r²SCAN on r²SCAN+rVV10 geometries predicts that a free-standing (101) film of 8 cation layers cut from polar orthorhombic (Pca21) HfO2 (polar axis c, with 2 × (F⁻ added on the positive face and O replaced by F on the negative face) per 36 Å² cell) (remark: not checked against measurements; it may have no barrier to the lower form; only metastable) has an electron potential energy in vacuum outside the positive polar surface minus that outside the negative one of 0.46 eV.